First-principles data

In experiments on NTi (Fm-3m), the plasma energy is 7 eV. Calculations on NTi (space group I4/mmm, no. 139) with GGA-PBE yield a density of states within about 0.4 eV of the Fermi energy of 0.429 states/eV per atom, a direction-averaged Drude plasma frequency of 7.666 eV, an ωp (basal plane) of 7.674 eV, a Drude ħω_p (c-axis component) of 7.648 eV, a mean ρ0 × λ over crystal directions of 6.035 10⁻¹⁶ Ω m² and a basal-plane resistivity scaling figure of merit (ρ0λ) of 6.038 10⁻¹⁶ Ω m².
Calculations on a two-dimensional (2D) nanosheet of Bi2SeTe2 (space group R3m, no. 160) (2 layers) with DFT-LDA (remark: doubtful) yield a CBM depth below vacuum of 5.3 eV.
With HSE06@PBE, we obtain for SnSi2Ge3 (space group Pmn21) (remark: doubtful: the step to a band edge, which was taken from another method's bands, may not hold here) a calculated Eg (direct) of 0.928 eV.
With GGA-PBE, we obtain for H4Li3Na (space group Pm-3m, no. 221) an average electronic part of the relative permittivity of 3.803.
Calculations on a sheet of WMo2S6 (space group Cm) (1 layer) with PBE+D3(BJ) yield a calculated energy band gap of 1.7 eV.
Calculations on the (11-20) surface of WC-type NbN (space group P-6m2) (4.4 Å film) with PET-OMat-S (machine-learned potential) yield a surface energy of 2.7 J/m^2.
Calculations on CdMnO7V2 (space group C2, no. 5) with PBEsol+U (remark: not the ground state) yield a magnetization M of 0.5 μ_B/atom.
With revPBE+D3(BJ), we obtain for a two-dimensional (2D) nanosheet of BiSbSeTe2 (space group R3m, no. 160) (1 layer) (remark: doubtful) an ionisation energy of 5.0 eV.